Calculated properties

orthorhombic Cs2HfSe2S [No. 63] was studied in DFT-r2SCAN, where its formation energy per atom equals -1.7 eV/atom.

triclinic Na7Cu2F11 [No. 2] was studied in DFT-r2SCAN, where its formation energy per atom equals -2.6 eV/atom.

NaFeF4 [Fdd2] was studied in r²SCAN+U, where its formation energy per atom equals -2.8 eV/atom.

Within DFT-r2SCAN, cubic Ti3BeC [No. 221] is found to have a formation energy per atom of -0.4 eV/atom.

Within r²SCAN+rVV10, monoclinic Hg3Al2Te6 [No. 5] is found to have a formation energy per atom of -0.3 eV/atom.

Within r²SCAN+U, tetragonal PbMn19O20 [No. 82] is found to have a formation energy per atom of -1.9 eV/atom.

monoclinic ZnB2P2S [No. 9] was studied in r²SCANh, where its formation energy per atom equals -0.4 eV/atom.

trigonal Mo2RuH2 [No. 156] was studied in DFT-r2SCAN, where its formation energy per atom equals 0.0 eV/atom.

Within r²SCAN+rVV10, Ta2NbB3S2 [P3m1] is found to have a formation energy per atom of -1.0 eV/atom.

Within DFT-PBE, tetragonal Li4Rh2PbGe [No. 122] is found to have a formation energy per atom of -0.4 eV/atom.

Within DFT-r2SCAN, Fe [Im-3m] (no spin) is found to have a formation energy per atom of 1.1 eV/atom.

hexagonal LuCu2 [No. 191] was studied in DFT-PBE, where its formation energy per atom equals -0.2 eV/atom.

Li23Mn11SbO36 [C2] was studied in r²SCAN+U, where its formation energy per atom equals -2.2 eV/atom.

Within r²SCAN+U, monoclinic CoSbF6 [No. 3] is found to have a formation energy per atom of -2.3 eV/atom.

cubic Rb2NaGdCl6 [No. 225] was studied in r²SCAN+rVV10, where its formation energy per atom equals -2.5 eV/atom.

Within DFT-r2SCAN, rock-salt LuBi [No. 225] is found to have a formation energy per atom of -0.9 eV/atom.